{"formula": "TaB2", "sg": "P6/mmm", "case": "H trapped at a vacancy of Ta, H next to 1 B, including the vacancy's formation, H taken from H2 gas, removed Ta referred to the pure element", "xc": "r²SCAN+rVV10 on rescaled r²SCAN geometries", "remark": "not checked against measurements; the real crystal is probably full of vacancies, unlike this ideal one", "solution energy E_sol excluding zero-point energy [eV]": 1.75, "solution energy including r2SCAN zero-point energy [eV]": 1.81}
{"formula": "3C-SiC", "sg": "F-43m", "case": "K on Si's site, charge +1, 2 unpaired electrons, no free-carrier scattering", "xc": "HSE06 (partly with r²SCAN force constants) + T-matrix and Boltzmann transport", "remark": "the same calculation in r2SCAN missed its lab check on dopants that give free carriers; the defect's scattering is probably a little low; leaves out scattering by the defect's spin or reorientation; may not be converged in the phonon mesh; rough, as it's largely extrapolated to long waves", "lattice thermal conductivity at 300 K for a defect concentration of 1 × 10²¹ cm⁻³ [W/(m·K)]": 71.8}